HfO2 (No. 29), La replacing Hf complexed with N replacing O (La_Hf–N_O), charge +2, at a 3-fold site of O, C1 symmetry, local vibrational mode: the only one, mainly a stretch of O-N
functional: PBEsol at r2SCAN's lattice
remark: its lab check passed, but had no case like this
harmonic wavenumber: 914 cm-1

clean (111) surface of iridium, band of the skeletal bend at CH bonded to two C and Ir (mixed with the bend of IrH bonded to 9 Ir; the 3rd highest in wavenumber of 3 such; 2 modes per cell) at the reacting site before the step C5H5* + H* → CpH (earlier: CpH dissociates at a bond to H), A_cell = 1.0 nm²
functional: DFT-PBEsol
remark: such values missed their lab check in r2SCAN+rVV10
harmonic wavenumber (intensity-weighted mean): 424 cm-1

Si(100)-(2×1), with one H on each dimer atom, band of the bend of CH bonded to two C (the 5th highest in wavenumber of 7 such; 2 modes per cell) at the reacting site after the step Si-H* + CoCp2 → Si-C5H5* + CoH(C5H5), 1.2 nm² cell
functional: rev-vdW-DF2
remark: the product may have lower forms
harmonic wavenumber (intensity-weighted mean): 897 cm-1

Q³ α-cristobalite SiO2(101) surface (4.9 SiOH nm⁻²), band of the scissor of OH2 bonded to Y (one mode per cell) at the reacting site before the step Y-O-H* + HfCl4 → Y-O-HfCl3* + HCl (earlier: YCp3 binds at O-H and loses Cp as CpH, then H2O replaces the grafted group's Cp with OH, releasing CpH (twice)), A_cell = 1.6 nm²
functional: r2SCAN+rVV10
remark: such values missed their lab check in r2SCAN+rVV10; one OH had gained or lost an atom beforehand, which the equation doesn't show; noisy force constants
harmonic wavenumber: 1585 cm-1
harmonic wavenumber with D in place of H: 1156 cm-1

ZnO, N replacing O complexed with a Zn interstitial (N_O–Zn_i), charge +1, C1 symmetry, local vibrational mode: the highest of 3 found about its light atoms, mainly a stretch of Zn-N
functional: RPBE at r2SCAN's lattice
remark: its lab check passed, but had no case like this
harmonic wavenumber: 653 cm-1

(0001) surface of β-Si3N4 bearing 6.0 NH2 and 6.0 NH per square nanometer, band of the bend of NH bonded to two Si (2 modes per cell) at the reacting site before the step N-H* + SiHCl3 → N-SiHCl2* + HCl, A_cell = 1.5 nm²
functional: rev-vdW-DF2
remark: such values missed their lab check in r2SCAN+rVV10
harmonic wavenumber (intensity-weighted mean): 1185 cm-1

4H-SiC (P63mc), S on C's site next to Si on C's site, 4H polytype, charge 0, C1 symmetry, local vibrational mode: the 3rd highest of 3, in a phonon gap
functional: HSE06 at r2SCAN's lattice
remark: its lab check passed, but had no case like this
harmonic wavenumber: 654 cm-1

tungstenite (WS2) (No. 194), Mo replacing W complexed with a H interstitial (Mo_W–H_i), 2H polytype, at the measured lattice, charge -1, Cs symmetry, local vibrational mode: the 4th highest of 4, mostly of atoms other than the defect's H, in a phonon gap
functional: DFT-r2SCAN
remark: its lab check passed, but had no case like this
harmonic wavenumber: 242 cm-1
harmonic wavenumber (D in place of the defect's H): 239 cm-1
harmonic wavenumber (³⁴S in place of ³²S at an S 1.45 Å from the defect's H): 237 cm-1

zinc-blende InP (F-43m), C on P's site next to P on In's site, charge +1, C3v symmetry, local vibrational mode: the 5th highest of 8 found about its light atoms, mostly of atoms other than the defect's P and C, in a phonon gap
functional: DFT-r2SCAN
remark: its lab check passed, but had no case like this; further local modes may be missing
harmonic wavenumber: 267 cm-1

clean (0001) surface of ruthenium, gain peak (mostly the C-C stretch of CH3 bonded to C) in the infrared difference spectrum (after less before, reacting groups only, field normal to the surface, 20 cm-1 line width) of the step Cu(acac)2 → Cu(acac)* + acac*, A_cell = 1.0 nm²
functional: r2SCAN+rVV10
remark: such values missed their lab check in r2SCAN+rVV10; the product may have lower forms
harmonic wavenumber: 1216 cm-1

clean (111) surface of rhodium, band of the antisymmetric deformation of CH3 bonded to C (the higher in wavenumber of 2 such; one mode per cell) at the reacting site before the step Et* + H* → C2H6 (earlier: C2H6 dissociates at a bond to H), A_cell = 1.0 nm²
functional: DFT-PBEsol
remark: such values missed their lab check in r2SCAN+rVV10
harmonic wavenumber: 1453 cm-1

bare amorphous-InGaZnO4 surface, band of the Al-C stretch of CH3 bonded to Al (one mode per cell) at the reacting site before the step AlMe2* → AlMe* + Me* (earlier: AlMe3 monomer dissociates at its bond to Me), A_cell = 1.2 nm²
functional: DFT-PBEsol
remark: such values missed their lab check in r2SCAN+rVV10; one small patch, and a learned potential made the glass
harmonic wavenumber: 545 cm-1

HfSiO4 (No. 141), F replacing O complexed with a Si-on-Hf antisite defect (F_O–Si_Hf), charge 0, C1 symmetry, local vibrational mode: the only one, mainly a stretch of Si-F, in a phonon gap
functional: DFT-r2SCAN
remark: its lab check passed, but had no case like this
harmonic wavenumber: 815 cm-1
harmonic wavenumber (³⁰Si in place of ²⁸Si at a Si 1.62 Å from the defect's F): 805 cm-1

monoclinic ZrO2, Al replacing Zr complexed with Si replacing Zr (Al_Zr–Si_Zr), charge -1, C1 symmetry, local vibrational mode: the highest of 3
functional: HSE06 at r2SCAN's lattice
remark: its lab check passed, but had no case like this
harmonic wavenumber (72-site cell, one k-point): 905 cm-1

OH-terminated α-Al2O3(0001) with 15.3 bridging OH nm⁻², band of the O-H stretch of hydrogen-bonded OH bonded to two Al (the lower in wavenumber of 2 such; 2 modes per cell) at the reacting site before the step O-SiMe3* + TiCl4 → O-TiCl3* + SiMe3Cl (earlier: SiMe3(NMe2) binds at O-H and loses NMe2 as HNMe2), A_cell = 1.4 nm²
functional: rev-vdW-DF2
remark: such values missed their lab check in r2SCAN+rVV10
harmonic wavenumber (intensity-weighted mean): 3434 cm-1

GaAs, As-on-Ga antisite defect complexed with Be replacing Ga (As_Ga–Be_Ga), charge 0, Cs symmetry, local vibrational mode: the highest of 3
functional: RPBE at r2SCAN's lattice
harmonic wavenumber (64-site cell, one k-point): 500 cm-1

otherwise Cl-terminated Ge(001)-2×1, band of the bend of GeH bonded to three Ge (2 modes per cell) at the reacting site after the step SiH4(g) → SiH3* + H* (at the two atoms of one dimer (bare Ge and bare Ge)), A_cell = 2.6 nm²
functional: rev-vdW-DF2
remark: the product may have lower forms
harmonic wavenumber (intensity-weighted mean): 510 cm-1

GaN, Ca replacing Ga complexed with S replacing N (Ca_Ga–S_N), charge 0, C3v symmetry, local vibrational mode: the highest of 2, 2-fold degenerate, in a phonon gap
functional: RPBE at r2SCAN's lattice
remark: its lab check passed, but had no case like this
harmonic wavenumber: 413 cm-1

2H-MoS2 (P63/mmc), O on S's site next to Ti on Mo's site, 2H polytype, at the measured lattice, charge -2, Cs symmetry, local vibrational mode: the highest of 3
functional: DFT-HSE06
harmonic wavenumber: 560 cm-1

c-BAs, B vacancy defect complexed with a H interstitial (Vac_B–H_i), charge 0, C3v symmetry, local vibrational mode: the 2nd highest of 2, a bend or wag of H across its bond to As, 2-fold degenerate, in a phonon gap
functional: RPBE at r2SCAN's lattice
remark: its lab check passed, but had no case like this
harmonic wavenumber (64-site cell, one k-point): 462 cm-1

zinc-blende AlAs (F-43m), C on As's site next to interstitial H, charge 0, C3v symmetry, local vibrational mode: the 3rd highest of 9, a bend or wag of H across its bond to C, 2-fold degenerate
functional: RPBE at r2SCAN's lattice
harmonic wavenumber (64-site cell, one k-point): 562 cm-1

ordered Hf0.5Zr0.5O2 (No. 7), Al replacing Hf complexed with Si replacing Hf (Al_Hf–Si_Hf), polar orthorhombic phase, Hf and Zr in alternate (001) planes, charge -1, C1 symmetry, local vibrational mode: the highest of 3
functional: HSE06 at r2SCAN's lattice
remark: its lab check passed, but had no case like this
harmonic wavenumber: 921 cm-1

clean (111) surface of aluminum, band of the skeletal bend at C bonded to Mo and O (mixed with the skeletal bend at Mo bonded to three Al and five C; the highest in wavenumber of 4 such; 3 modes per cell) at the reacting site after the step Mo(CO)6 → Mo(CO)5* + CO*, A_cell = 1.1 nm²
functional: r2SCAN+rVV10
remark: such values missed their lab check in r2SCAN+rVV10; the product may have lower forms
harmonic wavenumber (intensity-weighted mean): 602 cm-1

bixbyite In2O3, Mg replacing In complexed with N replacing O (Mg_In–N_O), charge +2, C1 symmetry, local vibrational mode: the 2nd highest of 2, in a phonon gap
functional: PBEsol at r2SCAN's lattice
remark: its lab check passed, but had no case like this; may lie within the host's longitudinal optical band
harmonic wavenumber: 262 cm-1